First-principles data

Within DFT-PBEsol, Rb$_2$Be$_8$AsP$_5$ in P2/m is found to have an average electron effective mass of 0.31 m₀. Ni4Fe4CoPd5 in Pm was studied in EAM (force field), where its Voigt–Reuss–Hill shear modulus equals 51.18 GPa, its VRH-averaged elastic modulus E equals 138.6 GPa, its highest Γ-point phonon frequency of the simulation cell equals 278.2 cm^-1, its E$_{mix}$ (ref. Ni$_2$Fe$_2$Co$_3$ and Ni$_2$Fe$_2$Pd$_3$, both R3m) equals 6.525 meV/atom, its Hill-averaged Poisson ratio equals 0.354 and its polycrystalline longitudinal elastic wave velocity v$_l$ equals 4.804 km/s. Antimony-site selenium (SeSb) (next to 1 Ga and 3 In) in InGa$_2$AsSb$_2$ in P3m1 (substituted fraction x = 1/8) was studied in DFT-r2SCAN, where its DOS near E$_F$ (about ±0.4 eV) equals 0.147 states/eV per atom. A (1 0 0)-oriented surface of CoPt$_2$Ni in I4/mmm (film thickness 3.8 Å) was studied in DFT-HSE06 (remark: doubtful: the cells may be in different spin or electronic states, so their differences needn't come from the stated change), where its DOS near E$_F$ (about ±0.2 eV) equals 0.369 states/eV per atom, its electron spin polarization in an energy window around E$_F$ equals -40.10 % and its maximum local spin moment equals 2.511 μ_B. Copper-site lithium (LiCu) in L11 PtCu in R-3m (substituted fraction x = 1/16) was studied in DFT-PBEsol, where its unit-cell parameter a equals 2.703 angstrom, its c equals 12.65 angstrom, its average distance from the impurity site to the 12 nearest atoms equals 2.669 angstrom and its relative change in volume per atom equals -0.044 %. A (1 0 0)-oriented surface of La$_2$ScTe$_2$S$_2$ in I4/mmm (film thickness 7.2 Å) was studied in DFT-r2SCAN, where its electron work function equals 3.09 eV. Within rVV10, a nanosheet of vanadium oxydibromide in Immm (thickness of 3 layers) is found to have a net magnetization of 0.25 μ_B/atom. InTe in Pnnm was studied in rMS-RPBEl, where its E$_{form}$ equals -0.26 eV/atom. When InTe (I4/mcm) is measured, the formation enthalpy is -17.2 kcal/mol (298 K). A (001) film of Li2CuSn2 (about 10 Å thick) was studied in SCAN+rVV10, where its DOS near E$_F$ (about ±0.2 eV) equals 0.489 states/eV per atom. The (010) surface of NiV2O6 in Amm2 (8.0 Å film) was studied in r2SCAN+rVV10, where its valence band maximum below the vacuum level equals 7.08 eV. CaIn$_3$ in P6$_3$/mmc was studied in DFT-PBEsol, where its DOS near E$_F$ (about ±0.4 eV) equals 0.497 states/eV per atom. Zr3FeCo2Ga3 in P-62m was studied in DFT-PBEsol, where its theoretical energy gap equals 0.00 eV. Silicon-site germanium (GeSi) in cubic perovskite strontium metasilicate (substituted fraction x = 1/8) was studied in r2SCAN+D3(BJ)-ATM, where its theoretical largest gap near E$_F$ equals 3.223 eV and its theoretical occupied-unoccupied gap equals 3.223 eV. CsHSe in R3m was studied in PET-OMat-S (machine-learned potential), where its atomic volume equals 35.9 Å³/atom. Within DFT-PBEsol, a (0 1 0)-oriented surface of Be$_2$HgZnSe$_4$ in Cm (film thickness 5.8 Å) is found to have a surface formation energy of 0.34 J m⁻². A (1 0 1)-oriented surface of Zr$_2$Ge in I4/mcm (film thickness 10.4 Å) was studied in DFT (LDA) (remark: doubtful: it includes the strain energy of another functional's geometry), where its surface formation energy equals 2.21 J m⁻².